r2SCAN with HSE06 band edges predicts that ZrC on ZnO(10-10) (remark: this method failed its lab check) has a ΦBn of -0.04 eV and a ΦBp of 2.54 eV.

r2SCAN+rVV10 with HSE06 band edges gives a BaPd (010) (Cmcm) contact on Te (10-10) (P3_121) (remark: this method failed a lab check: a barrier's change between two metals on one substrate) a ΦBn of 0.37 eV and a ΦBp of 0.04 eV.

r2SCAN+rVV10 with HSE06 band edges gives the Cr (110)–CdF2 (111) interface a ΦBn of 0.02 eV.

r2SCAN predicts that Mo on SiGe(001) has an areal energy density of the interface of 1.03 J m⁻².

r2SCAN+rVV10 with HSE06 band edges predicts that a LaBr3 (10-10) (P6_3/m)/GeSe (100) (Pnma) junction has a VBO (film − the substrate) of -2.81 eV and a CBO (film − the substrate) of 0.26 eV.

r2SCAN+rVV10 predicts that Pt2Si (112) (I4/mmm) on top of Cu3NbSe4 (110) (P-43m) (remark: this method failed a lab check: work of separation) has a work of separation of 1.11 J m⁻².

r2SCAN+rVV10 with HSE06 band edges gives a NiTe2 (0001) (P-3m1) contact on Sr2TiO4 (001) (I4/mmm) (remark: this method failed a lab check: a barrier's change between two metals on one substrate) a ΦBn of 2.22 eV and a ΦBp of 1.31 eV.

r2SCAN+rVV10 gives Hf5Ge3 (10-10) (P6_3/mcm) on top of FeSi (110) (P2_13) a d_min (film–substrate) of 2.46 Å and a dipole-induced potential shift at the interface of -1.22 eV.